Tl3GaF6 in Fm-3m by r2SCAN (remark: without LO-TO splitting) → highest zone-center phonon frequency 547 cm-1
dizirconium oxide phosphate (Zr2O(PO4)2) in Cmce by r2SCAN (remark: without LO-TO splitting) → highest zone-center phonon frequency 1287 cm-1
CaBeC in P42/mmc by r2SCAN+rVV10 → volume 14.7 Å³/atom
BaNbS3 in P63/mmc by HSE06 → calculated band gap 0.00 eV
YSc2Se3Cl3 in Pmmn by r2SCAN+rVV10 → mean electron effective mass 2.13 m_e
SrGe2As2 in R-3m by vdW-DF3-opt2 → density 5.28 g/cm³, states at Fermi level 0.03 per eV per atom
LiTaOF4 in C2 by GW (G0W0@r2SCAN) → calculated band gap 7.85 eV
barium diazenide (BaN2) in I4/mmm by r2SCAN+rVV10 → largest atomic moment 0.24 μB, magnetisation 0.00 T, size of the spin polarisation at Fermi level 0.0 %, lead of parallel spins over the best other order -53 meV per magnetic atom
strontium disilicide (SrSi2) in P-3m1, no spin by r2SCAN → density 3.39 g/cm³, cohesive energy 4.13 eV/atom, states at Fermi level 0.173 per eV per atom; vs observed: SrSi2 (phase not stated): density = 3.35 g/cm³ (cubic)
MgNiN in P-6m2 by r2SCAN+rVV10 → share of sunlight that a flat surface absorbs 57 %, plasmonic quality −ε1/ε2 at 633 nm 0.00, reflectance at 633 nm 35 %
Lu2HgO2Br4 in C2/m by HSE06 → calculated band gap 3.60 eV
PbBi2Po2Te2 in R-3m by optB86b-vdW → formation energy -0.21 eV/atom
ThCr2Si2-type SrCo2P2 in I4/mmm by r2SCAN+rVV10 → density 5.46 g/cm³, energy above competing phases -72 meV/atom, cohesive energy 4.66 eV/atom, states at Fermi level 0.48 per eV per atom
dititanium nitride (Ti2N) in P-3m1 by r2SCAN (remark: the magnetic order is undecided) → largest atomic moment 0.11 μB, magnetisation 0.14 T, size of the spin polarisation at Fermi level 31 %, lead of parallel spins over the best other order 3 meV per magnetic atom
Rb4Sr2Sb2O in I4/mmm by PBEsol (remark: without LO-TO splitting) → highest zone-center phonon frequency 346 cm-1
PdGa2Br8 in C2/m by r2SCAN+rVV10 → formation energy -0.77 eV/atom